Simulation summary

At the BEEF-vdW level, MgThI2Br4 (C2/m) shows an energy of formation of -1.69 eV per atom.

At the PET-MAD-S 1.6 (machine-learned potential) level, LaYGeSe (R3m) shows an energy of formation of -1.65 eV per atom.

At the rSCAN level, Ge5C3 (I-42m) (remark: doubtful: it includes the strain energy of another functional's geometry) shows an energy of formation of 0.50 eV per atom.

At the r2SCAN level, MoNb2TaC4 (Pmmm) shows an energy of formation of -0.51 eV per atom.

According to PBEsol, Ta2MoW5 (P-4m2) has an energy of formation of -0.10 eV per atom.

According to RPA@r²SCAN, SrSnSe2 (R-3m) has an energy of formation of -1.34 eV per atom.

According to r2SCAN, Mo3Ni (Pm-3n) has an energy of formation of 0.06 eV per atom.

At the vdW-DF level, Ti3In (Pm-3m) (remark: doubtful: it includes the strain energy of another functional's geometry) shows an energy of formation of -0.05 eV per atom.

According to PBEsol, Ba2Cd2In (Immm) has an energy of formation of -0.35 eV per atom.

At the optB86b-vdW level, SbGa3Se4TeS (Cm) (remark: doubtful: it includes the strain energy of another functional's geometry) shows an energy of formation of -0.38 eV per atom.

According to PBEsol, CmNi2 (Fd-3m) (remark: not the ground state) has an energy of formation of -0.44 eV per atom.

According to r2SCAN, Mg3Sc6HfTi2 (Cmmm) has an energy of formation of 0.00 eV per atom.